Computed values

Fe2Co3 (I4/mmm), neutral Fe-on-Co antisite (8-fold site), 25-atom cell by r2SCAN → near-Fermi-level density of states (DOS, window half-width ≈ 0.4 eV) 0.467 states/eV per atom, electron spin polarization in an energy window around EF -43.98 %, total spin magnetic moment of the cell 55.9 Bohr magnetons, largest atomic spin magnetic moment 2.903 Bohr magnetons
Y2SbTe (P4/mmm) by BEEF-vdW (remark: doubtful) → near-Fermi-level density of states (DOS, window half-width ≈ 0.4 eV) 0.393 states/eV per atom
Hf5CuSb3 (P63/mcm, #193), Bi_Sb center, 1 in 12 by HSE06 → near-Fermi-level density of states (DOS, window half-width ≈ 0.4 eV) 0.428 states/eV per atom
RhBi4 (C2/m), neutral Rh vacancy, 30-atom cell by r²SCAN+rVV10 → near-Fermi-level density of states (DOS, window half-width ≈ 0.4 eV) 0.517 states/eV per atom
NbMoAl6 (C2/m, #12) by optB88-vdW → near-Fermi-level density of states (DOS, window half-width ≈ 0.4 eV) 0.317 states/eV per atom, electron spin polarization in an energy window around EF 11.13 %, largest atomic spin magnetic moment 0.408 Bohr magnetons
La2NiCdSb4 (P-4m2, #115) by r2SCAN → near-Fermi-level density of states (DOS, window half-width ≈ 0.4 eV) 0.449 states/eV per atom
TaCo6Si6 (P6/mmm, #191) by PBEsol → near-Fermi-level density of states (DOS, window half-width ≈ 0.4 eV) 0.623 states/eV per atom, Voigt–Reuss–Hill shear modulus 151.7 GPa, polycrystalline Young's modulus (Hill) 374.7 GPa, stiffness matrix element C11 423.3 GPa, stiffness matrix element C12 117.2 GPa, stiffness matrix element C13 126.8 GPa
HfTi2ZrO (P4/mmm) by TM → near-Fermi-level density of states (DOS, window half-width ≈ 0.4 eV) 0.884 states/eV per atom
SnGe13 (Imm2, #44) by LDA → near-Fermi-level density of states (DOS, window half-width ≈ 0.4 eV) 0.055 states/eV per atom
Mg4Sc5Ni (P4/mmm) by r2SCAN → near-Fermi-level density of states (DOS, window half-width ≈ 0.4 eV) 0.886 states/eV per atom
Hf3Te2 (I4/mmm) by LDA → near-Fermi-level density of states (DOS, window half-width ≈ 0.4 eV) 0.647 states/eV per atom
Rh2PtIn (I4/mmm, #139), Ag_In center, 1 in 8 by HSE06 → near-Fermi-level density of states (DOS, window half-width ≈ 0.4 eV) 0.755 states/eV per atom